With r2SCAN, we obtain for RbCdSbF6 [P312] a conduction-band effective mass of 1.08 mₑ. Calculations on Y2InSbO7 [Ama2] with HLE17 yield a conduction-band effective mass of 0.47 mₑ. Calculations on LaSi2TaO8 [I-4m2] with HSE06 (remark: doubtful) yield a conduction-band effective mass of 2.23 mₑ. With PBEsol, we obtain for Ag3ScCl6 [R-3] (remark: doubtful) a conduction-band effective mass of 1.78 mₑ. Calculations on RbKPtH2 [R3m] with r2SCAN yield a conduction-band effective mass of 0.72 mₑ. Calculations on CsYTlInI6 [R3] with r2SCAN+SOC (remark: doubtful) yield a conduction-band effective mass of 1.65 mₑ. Calculations on LaBiO2Br2 [P4mm] with PBEsol yield a conduction-band effective mass of 0.25 mₑ. Calculations on CuAgZnSiSe4 [I-4] with PBEsol (remark: doubtful: the gap is so narrow that the bands may be inverted) yield a conduction-band effective mass of 0.06 mₑ.